We ran r2SCAN+rVV10 with HSE06 band edges on Sm on Al's site in wurtzite AlSb (space group P63mc) (in the growth that favours it most) and found that its defect formation energy at the valence band maximum (q = +2) is 3.03 eV, its defect formation energy at the valence band maximum (q = +1) is 2.56 eV, its defect formation energy at the valence band maximum (q = 0) is 2.38 eV, its defect formation energy at the valence band maximum (q = -1) is 3.88 eV, its defect formation energy at the valence band maximum (q = -2) is 5.79 eV and its defect formation energy at the valence band maximum (q = -3) is 8.08 eV.

We ran r2SCAN+rVV10 on F8 Mg1 O2 V2 (space group C2/m) and found that its bulk layer spacing d is 6.64 angstrom and its min. interlayer contact length is 2.95 angstrom.

We ran r2SCAN on the Mg5 Rh1 Y1 (010) surface (space group Cmcm) (terminated by half a plane of Mg, with 2 Mg and Y beneath) and found that its tensile surface stress τ averaged over in-plane directions is 0.9 N/m.

We ran HSE06 on RhIrCl6 (space group C2) and found that its computed bandgap in the monolayer limit is 3.05 eV.

We ran r2SCAN with HSE06 band edges on a N-on-Bi antisite defect (N_Bi) in Bi1 Mg3 N1 (space group Pm-3m) and found that its charge-state transition level (2+/0) referenced to the VBM is 0.24 eV and its charge-state transition level (2+/0) under the CBM is 1.02 eV.

When the Al6 Pt1 Zn2 (011) surface (space group Immm) (Al-terminated, with Zn, Al and Al beneath) is calculated with r2SCAN, the specific surface energy is 1.4 J m-2.

We ran r2SCAN on the P-F pair (P_Si–F_O) in zircon-type HfSiO4 (remark: some electrons of F_O–P_Si(-6) may be the host's own; F_O–P_Si(-6) may not be converged; the host may rearrange around F_O–P_Si(-6)) and found that its charge-state transition level (4−/6−) referenced to the VBM is 5.99 eV.

When the chalcopyrite ZnGeP2 (110) surface (ZnGeP2-terminated, with ZnGeP2 beneath) is calculated with r2SCAN, the specific surface energy is 0.9 J m-2.